- ordered MgIn4.5Ga0.5 (P4/mmm), Zn substituting for Mg (ZnMg), 1 out of 4: r2SCAN+rVV10 energy of substitution 0.7 eV
- Ba2Au6Tl5In (Pm): TM (remark: doubtful: it includes the strain energy of another functional's geometry) ΔH_mix relative to BaAu3In3 (Pmmn) and BaAu3Tl3 (Pmmn) 1.418 meV per atom
- SrPd2GaSi (P4/nmm), In substituting for Si (InSi), 1 out of 8: MS-PBEl density of states N(E) averaged over approximately E_F ± 0.4 eV 0.501 states/eV per atom
- Pt3Ag2 (P-3m1), (10-11) face, slab thickness = 9.4 Å: r²SCAN surface energy 1.6 J/m2
- YRh2Zn4 (P4_2/mnm), (100) face, slab thickness = 3.7 Å: BEEF-vdW (remark: doubtful) electron work function 4.2 eV
- HfB12 (Fm-3m), (001) surface, 7.3 Å film: TM electron work function 5.4 eV
- CuSbSe (Pmn2_1), (100) face, slab thickness = 3.8 Å: v2-sregTM electron affinity χ 4.4 eV
- Pb3SnSe2Te2 (P4mm), neutral Te vacancy (VTe) (next to 6 Pb), supercell of 32 atoms: rVV10 (remark: doubtful) total magnetic moment per cell 0.221 Bohr magnetons, highest spin magnetic moment among all atomic sites 0.032 Bohr magnetons
- γ-Y2Si2O7, Sb substituting for Si (SbSi), 1 out of 8: HSE06 cell length a 4.758 angstrom, lattice parameter b 10.80 angstrom, lattice parameter c 5.671 angstrom, ⟨d⟩ from the doped site to its 4 NNs 1.934 angstrom, lattice volume change on a per-atom basis 1.988 %
- SrWO4 (C2/c), Ge substituting for W, 1 in 4: PBEsol total magnetic moment per cell 2 Bohr magnetons, highest spin magnetic moment among all atomic sites 0.418 Bohr magnetons
- ScTa3Nb5 (Imm2): PET-OMAD-S (machine-learned potential) volume per atom 18 Å3/atom
- Nb2WMo8 (C2/m), (001) face, slab thickness = 6.8 Å: rev-vdW-DF2 electron work function 3.4 eV
- Mg5In2Sn2 (C2/m): r²SCAN density of states N(E) averaged over approximately E_F ± 0.2 eV 0.365 states/eV per atom
- Sr2Pb4TeSe5 (C2/m): r²SCAN formation energy per atom -1.2 eV atom⁻¹
- CrCoNi2 (P4/mmm): r²SCAN (remark: doubtful) modulus of rigidity (Hill average) 103.7 GPa, Hill Young's modulus E_H 265.4 GPa, elastic stiffness constant C11 256.0 GPa, elastic stiffness constant C12 182.9 GPa, elastic stiffness constant C13 149.3 GPa, elastic stiffness constant C33 329.7 GPa
- HfTeSe4 (P2/m): PET-OMAD-S+D3(BJ) (machine-learned potential) formation energy per atom -0.6 eV atom⁻¹
- Hf2NiSi3 (Fmmm): r²SCAN density of states N(E) averaged over approximately E_F ± 0.4 eV 0.238 states/eV per atom
- ordered Zr0.5Ti0.5Se2 (P2/m), N substituting for Se (NSe) (next to 2 Ti and 1 Zr), 1 out of 16: rVV10 density of states N(E) averaged over approximately E_F ± 0.4 eV 0.233 states/eV per atom
- A15 Nb3Al (Pm-3n), Cr substituting for Al (CrAl), 1 out of 16: SevenNet-0 (machine-learned potential) energy of substitution 1.4 eV
- CaPtAs (Pmc2_1), Ba substituting for Ca (BaCa) (next to 4 As and 6 Pt), 1 out of 8: LDA (remark: doubtful: it includes the strain energy of another functional's geometry) energy of substitution 0.6 eV
- Nb3B4 (C2/m), F substituting for B (FB) (9-fold site), 1 out of 20: r²SCAN density of states N(E) averaged over approximately E_F ± 0.4 eV 0.284 states/eV per atom
- Hf3C2O (C2/m): MACE-MPA-0 (machine-learned potential) bulk modulus B_0 236 GPa
- La2Rh3Ge (P6_3/mmc), Al substituting for Ge (AlGe), 1 out of 6: PET-OMat-S (machine-learned potential) energy of substitution -0.1 eV
- marcasite-type OsTe2, (010) face, slab thickness = 16.0 Å: N12 electron affinity χ 4.4 eV